r²SCAN+D3(BJ) run on rhombohedral In3Al4AsSb6 in R3m, neutral Sb interstitial (Sb_i), 42-atom host supercell, chemical potentials taken from the elemental phases (remark: doubtful: it includes the strain energy of another functional's geometry) finished: formation energy E_f = 3.1 eV
LDA run on orthorhombic Pt2GeSi in Pmc2_1, neutral Pt vacancy defect (VPt) (site 3 of 4), 32-atom host supercell, chemical potentials taken from the elemental phases (remark: doubtful: it includes the strain energy of another functional's geometry) finished: formation energy E_f = 1.8 eV
MS0 run on B4PAsSb2 in I-42m, neutral B vacancy, 32-atom cell, from the pure elements (remark: doubtful: it includes the strain energy of another functional's geometry) finished: formation energy E_f = 1.8 eV
PBEsol run on tetragonal MoCo2Al in P4/mmm, neutral Al vacancy defect (VAl), 32-atom host supercell, chemical potentials taken from the elemental phases finished: formation energy E_f = 3.3 eV
LAK run on cubic Laves phase ZrMo2, neutral Zr on the Mo site (ZrMo), 24-atom supercell, Zr-rich conditions (remark: doubtful) finished: formation energy E_f = 0.6 eV
AM05 run on HfZr2TaN4 in P3m1, neutral Ta vacancy, 32-atom cell, from the pure elements (remark: doubtful: it includes the strain energy of another functional's geometry) finished: formation energy E_f = 3.1 eV
MACE-MPA-0 (machine-learned potential) run on cubic TiVCrMn in F-43m, neutral Ti vacancy defect (Va_Ti), 32-atom host supercell, chemical potentials taken from the elemental phases finished: formation energy E_f = 3.2 eV
r2SCAN run on CuIn2 in I41/acd, neutral In-on-Cu antisite, 24-atom cell, Cu-rich finished: formation energy E_f = 1.0 eV
r²SCAN+rVV10 run on rhombohedral calcium iodide (CaI2) in R-3m, neutral Ca interstitial (Ca_i), 36-atom supercell, I-rich conditions finished: formation energy E_f = 7.7 eV
PBEsol run on orthorhombic Ba4Ag3Cu in Pmm2, neutral Ag on the Cu site (AgCu), 32-atom host supercell, chemical potentials taken from the elemental phases finished: formation energy E_f = -0.6 eV
MS-B86bl run on monoclinic GaB3N2P2 in Cm, neutral B on the Ga site (BGa) (3-fold site), 32-atom host supercell, chemical potentials taken from the elemental phases (remark: doubtful: it includes the strain energy of another functional's geometry) finished: formation energy E_f = -0.3 eV
HSE06 run on ZrPd14In in P4/mmm, neutral Pd vacancy (site 5 of 5), 32-atom cell, from the pure elements (remark: doubtful: it includes the strain energy of another functional's geometry) finished: formation energy E_f = 1.5 eV